First-principles data

## Si: silicon with 1 As and 1 B added, and 1 Si removed, in charge state −1, structure 4d6c38
r²SCAN results
net change in energy since the start: -1.00 eV